First-principles data

| crystal | symmetry | system | experiment | functional | result |
|---|---|---|---|---|---|
| PdIn | Pm-3m | - | band gap 0 eV (B2, a metal, no gap) | optB86b-vdW | theoretical energy band gap 0.0 eV |
| triclinic Fe6 Ni4 Pd1 Pt3 | P1 | - | - | r2SCAN | lattice parameter a 4.581 Å; b lattice parameter 6.809 Å; c-axis lattice parameter 6.950 Å; theoretical density 11.80 g/cm^3; ⟨d$_{NN}$⟩ 2.545 Å |
| tetragonal Ag3 Au4 Pd1 | I4/mmm | - | - | PBEsol | average volume per atom 16 Å^3/atom |
| monoclinic Ag2 Al1 Sb1 Te4 | C2 | - | - | r2SCAN | ΔE$_f$ -0.2 eV atom⁻¹ |
| orthorhombic I4 In3 Rb1 | Cmmm | - | - | SevenNet-0 (machine-learned potential) | ΔE$_f$ -0.8 eV atom⁻¹ |
| hexagonal La2 O4 Rb1 Tl1 | P-6m2 | in the unit cell of CsRbLa$_2$O$_4$ | - | DSH | theoretical minimum direct energy gap 3.625 eV |
| CoNiV4Se8 | P-1 | - | - | MS-B86bl | density of states within about 0.4 eV of the Fermi energy 0.681 states/eV per atom |
| orthorhombic Cd2 Cu1 Ga1 S4 | Pmn2$_1$ | - | - | GW (G0W0 from r2SCAN) | theoretical energy band gap 1.5 eV |
| rhombohedral Cu2 Pd4 Si1 Y1 | R-3m | - | - | PET-OMAD-S (machine-learned potential) | ΔE$_f$ -0.6 eV atom⁻¹ |
| orthorhombic Cd1 Pb2 S2 Se1 | Imm2 | - | - | MACE-MPA-0 (machine-learned potential) | average volume per atom 26 Å^3/atom |
| trigonal In3 O2 Y9 | P-3m1 | [11-20], [1-100] shear strain component = +1.8% | - | optB88-vdW | density of states within about 0.4 eV of the Fermi energy 0.801 states/eV per atom |
| cubic Al2 U1 | Fd-3m | under uniaxial strain of +2.4% in the [001] direction | - | LDA | average volume per atom 18 Å^3/atom |